Calculated properties

wurtzite ZnTe by DFT-PBEsol → elastic stiffness c13 27.39 GPa, elastic stiffness c33 99.86 GPa, elastic stiffness c44 19.50 GPa, Poisson's ratio (Voigt–Reuss–Hill average) 0.297, longitudinal sound speed in the polycrystalline material 3.783 km s⁻¹, polycrystalline transverse sound velocity 2.034 km s⁻¹; vs measured: ZnTe (F-43m): Poisson's ratio = 0.31, longitudinal speed of sound = 3.8 km/s (298 K)
RbBrCl2 [R-3m, #166] by DFT (LDA) → elastic stiffness c13 7.74 GPa, elastic stiffness c33 53.39 GPa, elastic stiffness c44 7.67 GPa, Poisson's ratio (Voigt–Reuss–Hill average) 0.304, longitudinal sound speed in the polycrystalline material 3.051 km s⁻¹, polycrystalline transverse sound velocity 1.618 km s⁻¹
Mo-Cu compound MoCu2 [I4/mmm, #139] by SG4 → elastic stiffness c13 177.9 GPa, elastic stiffness c33 230.4 GPa, elastic stiffness c44 127.9 GPa, Poisson's ratio (Voigt–Reuss–Hill average) 0.343, longitudinal sound speed in the polycrystalline material 5.545 km s⁻¹, polycrystalline transverse sound velocity 2.710 km s⁻¹
bct Sn [I4/mmm, #139] by AM05 → elastic stiffness c13 52.11 GPa, elastic stiffness c33 77.28 GPa, elastic stiffness c44 15.35 GPa, Poisson's ratio (Voigt–Reuss–Hill average) 0.388, longitudinal sound speed in the polycrystalline material 3.122 km s⁻¹, polycrystalline transverse sound velocity 1.334 km s⁻¹; vs measured: Sn (I41/amd): Poisson's ratio = 0.33 (293 K, annealed), longitudinal speed of sound = 3320 m/s (298 K, rolled), transverse speed of sound = 1.7 km/s
K2GeBr4 [I4/mmm] by DFT-PBEsol → elastic stiffness c13 8.99 GPa, elastic stiffness c33 36.17 GPa, elastic stiffness c44 4.42 GPa, Poisson's ratio (Voigt–Reuss–Hill average) 0.319, longitudinal sound speed in the polycrystalline material 3.030 km s⁻¹, polycrystalline transverse sound velocity 1.562 km s⁻¹
gadolinium platinum germanide GdPt3Ge [P4mm, #99], constrained to the ScPt3Ge lattice by DFT (r2SCAN) → elastic stiffness c13 92.14 GPa, elastic stiffness c33 214.9 GPa, elastic stiffness c44 51.77 GPa, maximum site-projected spin moment 7.045 μ_B, Poisson's ratio (Voigt–Reuss–Hill average) 0.306, longitudinal sound speed in the polycrystalline material 3.989 km s⁻¹
Cr-Pt compound Cr3Pt5 [P4/mmm, #123], constrained to the V3Pt5 lattice by DFT (r2SCAN) → elastic stiffness c13 159.9 GPa, elastic stiffness c33 323.8 GPa, elastic stiffness c44 90.48 GPa, maximum site-projected spin moment 2.955 μ_B, Poisson's ratio (Voigt–Reuss–Hill average) 0.315, longitudinal sound speed in the polycrystalline material 4.657 km s⁻¹
Ti2GaC [R3m] by DFT-PBEsol → elastic stiffness c13 66.74 GPa, elastic stiffness c33 284.0 GPa, elastic stiffness c44 100.1 GPa, Poisson's ratio (Voigt–Reuss–Hill average) 0.200, longitudinal sound speed in the polycrystalline material 7.340 km s⁻¹, polycrystalline transverse sound velocity 4.493 km s⁻¹
WN2 [R-3m] by BEEF-vdW → elastic stiffness c13 257.5 GPa, elastic stiffness c33 400.6 GPa, elastic stiffness c44 144.4 GPa, Poisson's ratio (Voigt–Reuss–Hill average) 0.404, longitudinal sound speed in the polycrystalline material 5.737 km s⁻¹, polycrystalline transverse sound velocity 2.308 km s⁻¹
manganese molybdenum phosphide MnMoP2 [P63/mmc, #194] by DFT-PBEsol → elastic stiffness c13 154.6 GPa, elastic stiffness c33 391.1 GPa, elastic stiffness c44 198.0 GPa, maximum site-projected spin moment 1.500 μ_B, Poisson's ratio (Voigt–Reuss–Hill average) 0.236, longitudinal sound speed in the polycrystalline material 7.510 km s⁻¹
Hg-Fe-Rh-Al compound HgFeRh4Al2 [P4/mmm, #123] by DFT (r2SCAN) → elastic stiffness c13 163.7 GPa, elastic stiffness c33 276.4 GPa, elastic stiffness c44 105.2 GPa, maximum site-projected spin moment 3.463 μ_B, Poisson's ratio (Voigt–Reuss–Hill average) 0.318, longitudinal sound speed in the polycrystalline material 5.455 km s⁻¹
hcp La [P63/mmc, #194] by HSE12s → elastic stiffness c13 17.26 GPa, elastic stiffness c33 48.92 GPa, elastic stiffness c44 9.56 GPa, Poisson's ratio (Voigt–Reuss–Hill average) 0.294, longitudinal sound speed in the polycrystalline material 2.705 km s⁻¹, polycrystalline transverse sound velocity 1.462 km s⁻¹; vs measured: La (A3 (hexagonal), P63/mmc): Poisson's ratio = 0.288; La (hexagonal, P63/mmc): longitudinal speed of sound = 2770 m/s (293 K); La (α, P63/mmc): transverse speed of sound = 1540 m/s